compound, space group, system, theory, remark, result
interstitial hydrogen in amorphous indium gallium zinc oxide (In:Ga:Zn = 10:1:1), -, "177-atom cell, configuration 1", HISS + transition-state theory with r2SCAN prefactors, "a learned potential made the glass; the activation energy is too high, to judge by measurements; the highest saddle's energy is only estimated", "activation energy of the defect's diffusivity (charge +1, 100 to 400 °C) 1.76 eV; log10 of the diffusivity's Arrhenius prefactor in cm²/s (charge +1, 100 to 400 °C) -0.9"
Cu2O (copper oxide), Pn-3m, "H(i)–V(Cu) pair, lowest formation energy configuration for each q", DFT-r2SCAN, not checked against measurements, "relaxation volume (charge 0) -15.9 Å³; slope of the formation energy with tensile biaxial strain in the (001) plane (charge 0) 32 meV/%; slope of the formation energy with tensile strain under uniaxial stress along [110] (charge 0, minimum over orientations) -2 meV/%; slope of the formation energy with tensile strain under uniaxial stress along [110] (charge 0, maximum over orientations) 15 meV/%"
amorphous SiN:H containing 20 at.% hydrogen (modeled as Si44N62H26), -, "reaction Si-H + CH3OH → Si-OCH3 + H2 of one molecule with one Si-H bond, at one typical bond of length 1.47 Å, where the Si under attack is bound to H at 1.47 Å and three N at 1.70, 1.73 and 1.78 Å, and the departing H to 1 Si", r2SCAN+rVV10, this method missed its lab check on reaction energies; the glass is a bond-switching model, "free energy of reaction (each gas at 1 bar, with the by-product removed to the gas, 25 °C) -0.60 eV; free energy of reaction (each gas at 1 bar, with the by-product removed to the gas, 400 °C) -0.35 eV; free energy of reaction (each gas at 1 bar, with the by-product removed to the gas, 900 °C) -0.06 eV"
Rh adatom on Rh-terminated Pnma Rh2Si(100), -, "ideal bulk truncation, energetically most favorable termination", DFT-PBEsol, the same calculation in r2SCAN missed its lab check on pure metals' adatoms; a lower path may exist, "migration barrier (across [010]) 1.80 eV; activation energy of diffusion, formation plus migration (across [010], stoichiometric crystal at 300 °C) 2.36 eV"
gas-phase dissociation Ta(NMe2)4 → Ta(NMe2)3 + NMe2, -, -, PBE0-D3(BJ)//ωB97X-D3(BJ), not checked against measurements, bond dissociation energy at 0 K 3.60 eV
oxidative addition reaction IrCl(CO)3 + SiH4 → IrH(SiH3)Cl(CO)3 in the gas phase, -, -, ωB97M-V//ωB97X-D3(BJ), this method missed its lab check on activation energies, "activation enthalpy at 298 K (from separated reactants, singlet path) 13.4 kJ/mol"
"otherwise H-covered Si(001)-2×1, with one C atom in the nearest like top site that isn't bonded to the site", -, "reaction Cl* + H* → HCl(g) (recombinative desorption) at the two atoms of one dimer (Si-Cl and Si-H), 2.36 nm² cell", r2SCAN+rVV10, the saddle may be that of another motion, Cl-H distance at the transition state (a bond that the reaction forms) 1.32 Å; Si-H distance at the transition state (a bond that the reaction breaks) 2.45 Å; Si-Cl distance at the transition state (a bond that the reaction breaks) 3.29 Å; lower bound on the transition state's imaginary frequency 19 cm-1
gaseous Mn(OH)(CO)3, -, name: tricarbonyl(hydroxo)manganese, ωB97M-V without VV10//ωB97X-D3(BJ), -, dipole moment 1.25 D
Fe_Ti–V_O defect complex at the 180° (100) domain wall in tetragonal PbTiO3, -, "with a and b clamped to SrTiO3, charge +1, defect at (0.5, 0.5, 0.5) and (0.5, 0.5, 0) of the non-polar parent's cell, one defect per 65 Å² of wall", r2SCAN on r2SCAN+rVV10 geometries, "not checked against measurements; the defect partly reverses its neighbours; uncorrected for its images' field, which can attract the wall", binding energy to the wall (positive if they attract) 0.180 eV; size of its energy difference between the two domains 0.114 eV
Sc3RhC4 (scandium rhodium carbide), Immm, r2SCAN-optimized geometry with lattice parameters a < b < c, DFT-HSE06, the lattice has imaginary phonons at 295 K in one or more functionals, mean Fermi velocity 5.59 ×10⁵ m/s
clean Cu(111), -, "Br atom (bonded to Al) of intact adsorbed AlBr3, adsorption density 1.14 nm⁻²", RPBE ΔSCF on r2SCAN+rVV10 geometries, not checked against measurements, "core-level Br 3d5/2 binding-energy shift (relative to Br bonded to Al in gaseous AlBr3, after adding the adsorbate-free surface's work function) -2.69 eV"
"dissociative electron ionisation of an isolated MoOCl molecule giving neutral MoO, Cl⁺ and 2 outgoing electrons", -, -, ωB97M-V//ωB97X-D3(BJ), not checked against measurements, thermochemical threshold energy at 0 K 17.72 eV
B in place of one Si atom 2.7 Å below the Si-terminated hexagonal MoSi2(10-11) surface, -, -, rev-vdW-DF2, -, height of B above the clean surface's top atoms -2.71 Å; displacement of B from the lattice site 0.03 Å; distance from B to the nearest Si 2.36 Å; distance from B to the nearest Mo 2.46 Å; Bader charge of B -0.56 e; largest displacement of a host atom 0.23 Å
gas-phase dissociative ionization e⁻ + InMe2F → InMe2⁺ + F + 2 e⁻, -, -, B2GP-PLYP-D3(BJ)//ωB97X-D3(BJ), not checked against measurements, thermochemical threshold energy at 0 K 10.97 eV
amorphous oxide of Ga and Zn in the atomic ratio 5:1, -, "Zn atom (bonded to 4 O at 1.92 to 2.08 Å) (the higher in coupling of 2 such), non-defective cell, melt-quench realization 2", LAK on r2SCAN geometries, such values missed their lab check; a learned potential made the glass, quadrupole coupling C_Q of ⁶⁷Zn 21.9 MHz
wurtzite BeO, -, P(Be) defect, DFT-HSE06, the host's gap may be too narrow, transition level above valence band (+3/+1) 4.45 eV; transition level below conduction band (+3/+1) 5.11 eV; transition level above valence band (-1/-2) 6.78 eV; transition level below conduction band (-1/-2) 2.79 eV; transition level above valence band (-2/-3) 7.05 eV; transition level below conduction band (-2/-3) 2.51 eV
wurtzite CdSe, -, Ta(Cd) defect, r2SCAN+rVV10, -, Bader charge of the Ta atom (defect charge +3) 1.93 e; Bader charge of the Ta atom (defect charge +2) 1.75 e; Bader charge of the Ta atom (defect charge +1) 1.52 e
nonpolar orthorhombic Pbcn HfO2 co-doped with 3.12 cat.% La and 3.12 cat.% Sc and charge-compensated by vacancies on 1.56% of the oxygen sites, -, "cell and ions relaxed to zero stress, single Hf30LaScO63 SQS cell", DFT-r2SCAN, not checked against measurements, theoretical band gap (counting any defect levels) 4.08 eV
reaction Ni(acac)2* + H* → Ni(acac)* + Hacac* on Ni/Si-terminated NiSi(111) precovered with 2.6 H per nm², -, "1.54 nm² cell, Hacac: acetylacetone (enol), acac: acetylacetonate", optB88-vdW//rev-vdW-DF2, "the same calculation in rev-vdW-DF2 missed its lab check on clean surfaces' barriers; only an estimate, as no saddle converged; it binds differently on the clean surface; the clean surface's cell may differ in width; the clean surface's value is doubtful", "energy of the transition state less that on the clean surface, both relative to the gas 1.17 eV"
α-Al2O3, R-3c, "V(Al) defect, charge +3, spin 2, about C1 symmetry, nucleus: O with 4 Al at 1.87 to 1.99 Å, 2.31 Å from the atom with the most spin", PBEsol on HSE06 geometries, "a lower, rearranged state exists; the state is in doubt; the ground state is unsure", isotropic ¹⁷O hyperfine coupling a -4.51 MHz; axial ¹⁷O hyperfine coupling b (A∥ = a + 2b) -6.35 MHz; quadrupole coupling eQVzz/h of ¹⁷O 2.99 MHz; net spin on the atom (in its Voronoi cell) 0.155 electrons
the reaction SiFI3* → SiI3* + F* on Si-terminated TaSi2(10-12), -, -, harmonic transition-state theory on RPBE//rev-vdW-DF2, "the path may rise further; only an estimate, as no saddle converged; further bonds break past the saddle; the reactant is unbound in this method, so this means little", log10 of the forward rate constant in s⁻¹ (200 °C) 7.5; log10 of the forward rate constant in s⁻¹ (300 °C) 8.3; log10 of the forward rate constant in s⁻¹ (400 °C) 8.9
"native cobalt oxide, modelled as wurtzite CoO(0001) with 5.7 bridging OH/nm²", -, "pyridine adsorbed, supercell area of 1.40 nm²", rev-vdW-DF2//r2SCAN+rVV10, not checked against measurements; includes a rearrangement of the surface; this method nearly closes the oxide's gap, molecular adsorption energy (negative if bound) -1.07 eV
amorphous InGaZnO4 quenched at 270 K/ps, -, "Zn atom (bonded to 4 O; 3.58 Å from the defect) at an O vacancy holding one H (charge -1; as H on metal; the missing O was bonded to 2 In, 1 Ga and 1 Zn; nearest metals Zn at 1.8 Å, In at 1.8 Å, Ga at 1.9 Å, In at 2.7 Å and Ga at 3.3 Å)", LAK on r2SCAN geometries, "such values missed their lab check; a learned potential made the glass; it may ionize in a larger cell; metals trap two of the electrons, and in HSE06 such forms are almost never as stable as charge +1; includes a lasting rearrangement of the glass", quadrupole coupling C_Q of ⁶⁷Zn 34.1 MHz
the gas-phase ion-pair formation e⁻ + MgCpH → MgH⁺ + Cp⁻ + e⁻, -, -, B2GP-PLYP-D3(BJ)//ωB97X-D3(BJ), not checked against measurements, thermochemical threshold energy at 0 K 8.83 eV
interstitial H in amorphous In-Ga-Zn oxide (In:Ga:Zn = 5:1:6), -, 162-atom sample no. 4, HSE06 (relaxed in HSE06) + transition-state theory with r2SCAN prefactors, "a learned potential made the glass; the activation energy is too high, to judge by measurements", "activation energy of the defect's diffusivity (charge +1, 100 to 400 °C) 1.00 eV; log10 of the diffusivity's Arrhenius prefactor in cm²/s (charge +1, 100 to 400 °C) -1.5"
gaseous Te(iPr)2⁻, -, "doublet, in loosely held pieces, anion of: diisopropyltellurium", ωB97X-D3(BJ), the ion is at best metastable, shortest Te-C distance 2.166 Å
an extra Ge atom in amorphous Si3N4, -, "charge 0, mean over cells", r2SCAN+rVV10 on r2SCAN geometries, not checked against measurements; a learned potential made the glass; the guest binds to a flaw of the glass in some cells; a lower path may be missing, barrier to migrate 10 Å from its lowest site 4.38 eV
amorphous GaF3, -, "reaction Ga(acac)3* → Ga vacancy + Ga(acac)3(g) at a top Ga atom (originally bonded to 5 F), cell area 1.39 nm²", r2SCAN+rVV10, not checked against measurements; a state may be metastable; crowded by its periodic images; one site of one small amorphous model, desorption energy of the etch product 2.89 eV
clean Mo(110), -, "reaction MoCl5 → MoCl4* + Cl* at a full inhibitor layer of pivalic acid (bound by tBuCOOH → C5H9O* + O* + ½ H2; 2.6 per nm²), 1.54 nm² supercell, gas pressure 10 Pa", transition-state theory on optB88-vdW//r2SCAN+rVV10, "not checked against measurements; from a constrained structure, not a true saddle; the adsorbed precursor is ionized, so this holds only at about one per cell; the inhibitors move aside, over an unknown barrier; the top may be a constrained point on the way into the layer; with estimated vibrations", "Arrhenius activation energy of the reaction from the adsorbed state (400 °C) 0.24 eV; log10 of the rate constant of the reaction from the adsorbed state in s⁻¹ (400 °C) 10.4; log10 of the forward rate per site in s⁻¹, ignoring the reverse reaction (400 °C) 3.7"
isolated neutral Na–Ar atom pair, -, "lowest-energy state found, ratio of the interatomic potential to the unscreened nuclear repulsion", scalar-relativistic r2SCAN, not checked against measurements, screening function (0.4 Å apart) 0.135; screening function (0.45 Å apart) 0.115; screening function (0.5 Å apart) 0.0955; screening function (0.6 Å apart) 0.0646; screening function (0.7 Å apart) 0.0452; screening function (0.8 Å apart) 0.0331
HfSiO4, I41/amd, "vacancy of O next to a vacancy of O, charge +1, spin 1/2, about C2v symmetry, nucleus: Si with 2 O at 1.66 Å, with the most spin", DFT-HSE06, the isotropic part lacks core polarization, principal ²⁹Si hyperfine value (smallest in size) -23.1 MHz; principal ²⁹Si hyperfine value (middle in size) 88.8 MHz; principal ²⁹Si hyperfine value (largest in size) 98.3 MHz
amorphous In-Ga-Zn-O (In:Ga:Zn = 1:4:1), -, "O atom (neighbours Ga at 1.82 Å (which has 4 O), Ga at 1.93 Å (3 O), In at 2.18 Å (5 O); 3.2 Å from the defect) at an O vacancy (charge +1; the missing O was bonded to 1 In and 3 Ga; nearest metals Ga at 1.8 Å, Ga at 2.1 Å, Ga at 2.5 Å, In at 2.5 Å and Ga at 3.2 Å)", DFT-r2SCAN, a learned potential made the glass; this form is never the stable one in HSE06, net s spin on the atom (in its PAW sphere) 0.007 electrons; net p spin on the atom (in its PAW sphere) 0.062 electrons